Calculated properties

Calculations on the aqueous cleavage of the Si-C bond of Si(OH)3-CH2SiH3 (a cluster model of SiC or SiCO) by HF with H3O⁺ (3 further explicit waters, etchant at 1 mol/L, its parts already together, an alternative to the lowest path found, direct path with no adduct) with ωB97M-V/C-PCM//B3LYP-D4 (remark: this method missed its lab check) yield a ΔG‡(25 °C, largest rise from reactants or any earlier minimum) of 151.6 kJ mol⁻¹.